tin on the zinc site with added hydrogen near the interface of a-Al2O3 on a-InGaZn4O7, 2.3 Å into the amorphous InGaZn4O7 from interface 1 by hybrid DFT (HSE06) (remark: one site in one model; a metastable level; the glass itself may hold the carrier; this method missed its lab check) -> (+2/+1) charge transition level above the a-InGaZn4O7 VBM 2.17 eV
V_O–La complex (2 La in place of 2 Hf adjacent to the vacancy) near the HfO2/InGaZn4O7 interface (both amorphous), 0.2 Å into the amorphous HfO2 from interface 1 by TASK (remark: one site in one model; the same calculation in HSE06 missed its lab check) -> (+2/0) charge transition level above the a-InGaZn4O7 VBM 0.84 eV